## H interstitial near the amorphous Al2O3/bixbyite In2O3(001) interface, 7.3 Å from interface 1 on the bixbyite In2O3 side, q = +1: bonded to 1 O, q = -1: bonded to 2 In
r2SCAN meta-GGA results
remark: one site in one model; one charge is only metastable; its depth differs with its charge; the same calculation in HSE06 missed its lab check
+1/0 ionization level above the VBM of bixbyite In2O3: 4.41 eV
+1/-1 ionization level above the VBM of bixbyite In2O3: 3.01 eV